DFT results

1. CaBaRb<sub>2</sub>F<sub>6</sub> (space group P2<sub>1</sub>), element: F, temperature: 800, vacancies: 0: PET-MAD, by classical dynamics (remark: an upper limit) log10 D*(F) at 800 K (value or upper limit, perfect crystal, universal-potential MD) -5.48 cm²/s, universal-MLIP MD log₁₀(σ) for F ion conduction in the defect-free lattice at T = 800 K (value or upper bound) -1.15 S/cm
2. HgSrBaF<sub>6</sub> (space group P3m1), element: F, temperature: 800, vacancies: 0: PET-MAD, by classical dynamics log10 D*(F) at 800 K (value or upper limit, perfect crystal, universal-potential MD) -5.29 cm²/s, universal-MLIP MD log₁₀(σ) for F ion conduction in the defect-free lattice at T = 800 K (value or upper bound) -0.16 S/cm, activation energy of fluorine self-diffusion in the pristine crystal from universal-potential molecular dynamics 0.40 eV